VRuRh6 (P4/mmm) was studied in r²SCAN, where its states at the Fermi level per eV per atom of its element (V 3d) equals 1.04, its states at the Fermi level per eV per atom of its element (Ru 4d) equals 1.30 and its states at the Fermi level per eV per atom of its element (Rh 4d) equals 0.74.